DFT results

a (101)-oriented tetragonal CoPt surface in I4₁/amd (film 10.0 angstroms in thickness) was studied in HSE (remark: doubtful: it includes the strain energy of another functional's geometry), where its surface energy equals 1.65 J/m².

a (100)-oriented tetragonal ordered AlP₀.₈Sb₀.₂ surface in I4̄ (film 17.7 angstroms in thickness) was studied in SCAN+rVV10, where its electron affinity equals 4.36 eV.

Within GGA-PBEsol, Zr substituting for Ta in TaMn4Al3 in P4/mmm (1 in 4) is found to have a density of states within about 0.4 eV of the Fermi level of 0.871 states/eV per atom, a spin polarisation near the Fermi level of -64.02 %, a net spin moment of the cell of 23.13 μB and a largest spin moment on one atom of 1.961 μB.

Within r²SCAN, SrCa3Ge2S8 in C2 is found to have a formation energy of -1.57 eV per atom.

a (100)-oriented tetragonal MoNi₂Pt surface in I4̄m2 (film 7.3 angstroms in thickness) was studied in GGA-PBEsol, where its work function equals 5.09 eV.

Within LDA, orthorhombic Au₂Rh₆Ti in Immm is found to have a density of states within about 0.4 eV of the Fermi level of 1.174 states/eV per atom.

a (110)-oriented monoclinic C₃O₂Ti₆ surface in C2/m (film 4.3 angstroms in thickness) was studied in HSE (remark: doubtful: it includes the strain energy of another functional's geometry), where its surface energy equals 2.79 J/m².

a (010)-oriented orthorhombic CuRb₂S₄V surface in Fddd (film 13.2 angstroms in thickness) was studied in HSE, where its calculated smallest direct gap equals 2.035 eV.

Sb on the Zn site in tetragonal CdHg₂Te₄Zn in P4̄2m (site fraction 1/4) was studied in r²SCAN+D4 (remark: doubtful), where its net spin moment of the cell equals 0.244 μB and its largest spin moment on one atom equals 0.075 μB.

Within PET-OMat-S (machine-learned potential), monoclinic Co₂Ge₄Ni₂TiZr₃ in Pm is found to have a transverse speed of sound in a polycrystal of 3.134 km/s and an elastic Debye temperature of 419.2 K.

Within r²SCAN, tetragonal Ge₂Ru₂Yb in I4/mmm is found to have a density of states within about 0.4 eV of the Fermi level of 3.004 states/eV per atom.

mu-Ni₆Ta₇ was studied in MACE-MPA-0 (machine-learned potential), where its formation energy equals -0.27 eV per atom.

Y5Sc4Rh4 in I4/m was studied in r²SCAN, where its formation energy equals -0.64 eV per atom.

Within vdW-DF-C09, tetragonal AuGa₇La₂ in P4̄m2 is found to have a density of states within about 0.4 eV of the Fermi level of 0.307 states/eV per atom.

Within GGA-PBEsol, HgZn2Se2Te in P3m1 is found to have an elastic constant C44 of 18.62 GPa, a Poisson's ratio (Hill average) of 0.330, a longitudinal speed of sound in a polycrystal of 3.545 km/s, a transverse speed of sound in a polycrystal of 1.787 km/s and an elastic Debye temperature of 200.8 K.

a (110)-oriented cubic Ge₂Ir surface in Fm3̄m (film 12.5 angstroms in thickness) was studied in HSE, where its work function equals 4.73 eV.

Within rev-vdW-DF2, the (11-20) surface of Ta3W2Mo in P3m1 (9.1 Å film) is found to have a work function of 5.02 eV.

Within r²SCAN, Cu5Al4 in I4/mmm is found to have a volume of 12.9 Å³ per atom.

S on the Se site (6-fold site) in trigonal Nb₆Se₈Sn in P3̄ (site fraction 1/16) was studied in PBEsol+DMFT, where its largest lasting moment of a d shell in the paramagnet equals 0.056 μB and its largest instantaneous moment of a d shell equals 1.669 μB.

Within GGA-PBEsol, monoclinic AgGa₂Sc₂ in C2/m is found to have a volume of 18.7 Å³ per atom.

a (112̄0)-oriented rhombohedral MgN₂V surface in R3̄m (film 4.3 angstroms in thickness) was studied in GGA-PBEsol, where its surface energy equals 2.36 J/m².

Within GGA-PBEsol, a neutral O vacancy (next to 1 Al, 1 Ga and 2 Mg) in monoclinic AlGa₃Mg₂O₈ in C2/m (28-site supercell, all Δμ = 0 relative to the elemental phases) is found to have a formation energy of 5.09 eV.

monoclinic NbPd₆Pt₂ in C2/m was studied in GGA-PBEsol, where its lowest optical phonon at the zone centre (negative if imaginary) equals 105.4 cm⁻¹.

Within HISS, a (100)-oriented tetragonal BeCN₂ surface in I4̄m2 (film 11.8 angstroms in thickness) is found to have a calculated band gap of 5.92 eV.

Within r²SCAN, Sr2Ti2Bi2OF2 in I4/mmm is found to have a volume of 20.3 Å³ per atom.

Within PET-OMat-S (machine-learned potential), a (100)-oriented tetragonal CaPd₂Zn₂ surface in I4/mmm (film 6.1 angstroms in thickness) is found to have a surface energy of 0.87 J/m².

Within AM05, a (100)-oriented monoclinic Ag₂La₂O₅ surface in C2/m (film 6.1 angstroms in thickness) is found to have a work function of 4.91 eV.

A neutral Te vacancy (site 8 of 8) in triclinic BiSb₅SeTe₈ in P1 (30-atom host supercell) was studied in evGW@r²SCAN, where its calculated widest gap near the Fermi level equals 0.343 eV and its calculated gap between filled and empty levels equals 0.343 eV.

rhombohedral F₆MgPb in R3̄ was studied in evGW0@r²SCAN, where its calculated gap between filled and empty levels equals 7.296 eV.

Neutral Cu on the Pt site in monoclinic Cu₅Pt in Cm (copper-rich, 36 atoms/cell) was studied in r²SCAN, where its formation energy equals 0.00 eV.

TeSO4 in Ima2 was studied in r²SCAN, where its calculated band gap equals 3.53 eV.

Within TASK, rhombohedral perovskite AlBiO₃ is found to have a calculated widest gap near the Fermi level of 4.149 eV and a calculated gap between filled and empty levels of 4.149 eV.